DFT results

## ZnO, pair made of a Sn-for-Zn substitution and an Ag-for-Zn substitution
r2SCAN meta-GGA results
remark: at or just beyond a band edge in HSE06
transition level ε(1+/0) measured from the VBM: 1.61 eV

## SnSe2O6 [P2_1/c, no. 14], N-for-O substitution, Wyckoff 4e, fractional coordinates (0.35, 0.65, 0.58), defect formation energy minimized over allowed chemical potentials
r2SCAN with HSE06 band edges results
E_form (E_F at midgap): 3.98 eV

## (111) double perovskite MoMgBa2O6 surface, half a layer of Mg termination above BaO3, from the bulk band edges
HSE06 hybrid DFT results
electron affinity χ: 1.39 eV

## Ni1.25Mg0.75V2O7 [P21/c], random alloy
r2SCAN+U results
avg. NN spacing (Ni–O): 2.05 angstrom
avg. NN spacing (Mg–O): 2.08 angstrom

## TiMgCu2S4 [I-42m, no. 121], vacancy on the Cu sublattice, under the most favorable growth conditions for the defect
r2SCAN with HSE06 band edges results
E_form at the VBM (q = 0): 1.34 eV
E_form at the VBM (q = -1): 1.50 eV

## (112) SrS2 surface [I4/mcm, no. 140], S termination above Sr2S2, from the bulk band edges
HSE06 hybrid DFT results
electron affinity χ: 2.03 eV

## (120) GaNH3F3 surface [Aem2, no. 39], half a layer of H4F2 termination above N, from the bulk band edges
r2SCAN+rVV10 results
electron affinity χ: 2.97 eV

## YBaKSi2O7 [P2_1/c, no. 14], vacancy on the O sublattice, Wyckoff 4e, x = 0.18, y = 0.7, z = 0.76
DD-RSH-CAM results
remark: further charges may be stable
transition level ε(2+/0) measured from the VBM: 4.40 eV
transition level ε(2+/0) measured down from the CBM: 4.24 eV